Co1 Ni2 V1 (space group #119) by r²SCAN => mean Bader charge (V) 1.12 e, mean Bader charge (Co) -0.25 e, mean Bader charge (Ni) -0.43 e
Ca2 La3 O14 Sb3 (space group #166) by r²SCAN => mean Bader charge (Ca) 1.61 e, mean Bader charge (La) 2.18 e, mean Bader charge (Sb) 3.06 e, mean Bader charge (O) -1.35 e
Al3 Fe1 Y10 (space group #194) by r²SCAN => mean Bader charge (Y) 0.94 e, mean Bader charge (Fe) -2.86 e, mean Bader charge (Al) -1.90 e
Ca3 Cl1 H5 (space group #63) by r²SCAN => mean Bader charge (Ca) 1.50 e, mean Bader charge (H) -0.73 e, mean Bader charge (Cl) -0.85 e
Ba1 Co1 H6 K1 (space group #216) by r²SCAN => mean Bader charge (K) 0.80 e, mean Bader charge (Ba) 1.50 e, mean Bader charge (Co) 0.44 e, mean Bader charge (H) -0.46 e
Cd2 Ga2 Sr1 (space group #139) by r²SCAN => mean Bader charge (Sr) 1.39 e, mean Bader charge (Cd) -0.18 e, mean Bader charge (Ga) -0.51 e
Al1 La2 Ru1 (space group #8) by r²SCAN => mean Bader charge (La) 0.88 e, mean Bader charge (Ru) -2.56 e, mean Bader charge (Al) 0.81 e
Y3RhAu2Zn3 (space group P-62m) by r²SCAN => mean Bader charge (Y) 1.72 e, mean Bader charge (Rh) -1.36 e, mean Bader charge (Au) -1.75 e, mean Bader charge (Zn) -0.11 e
Ag1 Fr2 I6 Tl1 (space group #225) by r2SCAN+rVV10 => mean Bader charge (Fr) 0.85 e, mean Bader charge (Tl) 0.75 e, mean Bader charge (Ag) 0.42 e, mean Bader charge (I) -0.48 e
Cl1 Ge1 I1 (space group #62) by r2SCAN+rVV10 => mean Bader charge (Ge) 0.96 e, mean Bader charge (I) -0.35 e, mean Bader charge (Cl) -0.61 e
La4Pd12Au (space group Im-3m) by r²SCAN => mean Bader charge (La) 1.57 e, mean Bader charge (Pd) -0.48 e, mean Bader charge (Au) -0.57 e
Ba1 Mg1 O5 Y2 (space group #71) by r²SCAN => mean Bader charge (Ba) 1.54 e, mean Bader charge (Y) 2.17 e, mean Bader charge (Mg) 1.74 e, mean Bader charge (O) -1.52 e
Mn2 Nb6 Ti1 (space group #12) by r²SCAN => mean Bader charge (Ti) 1.00 e, mean Bader charge (Nb) 0.02 e, mean Bader charge (Mn) -0.55 e
Ba2Be2UO6 (space group R-3m) by r2SCAN+U => mean Bader charge (Ba) 1.58 e, mean Bader charge (Be) 1.74 e, mean Bader charge (U) 2.56 e, mean Bader charge (O) -1.53 e
Al1 Ru3 Ti2 (space group #123) by r²SCAN => mean Bader charge (Ti) 1.45 e, mean Bader charge (Ru) -1.60 e, mean Bader charge (Al) 1.90 e
F5 Ga1 In2 (space group #107) by r2SCAN+rVV10 => mean Bader charge (In) 0.93 e, mean Bader charge (Ga) 2.13 e, mean Bader charge (F) -0.80 e
Ir1 Zn3 Zr6 (space group #11) by r²SCAN => mean Bader charge (Zr) 0.96 e, mean Bader charge (Ir) -2.35 e, mean Bader charge (Zn) -1.14 e
Ba1 Ca1 Se4 Sr2 (space group #10) by r2SCAN+rVV10 => mean Bader charge (Ba) 1.41 e, mean Bader charge (Sr) 1.51 e, mean Bader charge (Ca) 1.53 e, mean Bader charge (Se) -1.49 e
Mn1 Ni1 Rh6 (space group #123) by r²SCAN => mean Bader charge (Mn) 0.91 e, mean Bader charge (Ni) 0.30 e, mean Bader charge (Rh) -0.20 e
TiNb2Ir9 (space group P4/mmm) by r²SCAN => mean Bader charge (Ti) 1.65 e, mean Bader charge (Nb) 1.67 e, mean Bader charge (Ir) -0.56 e
V4Fe4Ir5 (space group I4/m) by r²SCAN => mean Bader charge (V) 1.16 e, mean Bader charge (Fe) 0.15 e, mean Bader charge (Ir) -1.05 e
PuB2 (plutonium diboride) (space group #191) by r²SCAN => mean Bader charge (Pu) 1.18 e, mean Bader charge (B) -0.59 e
Au1 Pt3 Sc2 Si4 (space group #115) by r²SCAN => mean Bader charge (Sc) 1.67 e, mean Bader charge (Pt) -2.22 e, mean Bader charge (Au) -1.02 e, mean Bader charge (Si) 1.09 e
Co2 Fe4 Si1 Sn1 (space group #115) by r²SCAN => mean Bader charge (Fe) 0.11 e, mean Bader charge (Co) -0.29 e, mean Bader charge (Sn) 0.13 e, mean Bader charge (Si) 0.01 e